First-principles data

With r²SCAN+rVV10 on r²SCAN geometries, we obtain for one impact of a neutral 25 eV Ar atom on Si(100)-(2×1), with one H on each dimer atom, after adding 5.1 HCl per nm² (normal incidence, aimed 0.1 Å from the highest Si atom, on a line passing 1.65 Å from an Cl 1.1 Å above the top and 0.10 Å from an Si at the top, slab at 0 K, at the moment of greatest force on the projectile) (remark: not checked against measurements; one trajectory, not a mean) a potential energy (relative to the slab at rest and the projectile far away) of 13.13 eV. With r²SCAN+rVV10 on r²SCAN geometries, we obtain for one impact of a neutral 25 eV Ar atom on fluorinated monoclinic HfO2(-111), with 18.3 F per nm², after adding 3.1 HF per nm² (normal incidence, aimed 0.1 Å from the highest Hf atom, on a line passing 0.82 Å from an F 1.7 Å above the top and 0.10 Å from an Hf at the top, slab at 0 K, at the moment of greatest force on the projectile) (remark: not checked against measurements; one trajectory, not a mean) a potential energy (relative to the slab at rest and the projectile far away) of 6.92 eV.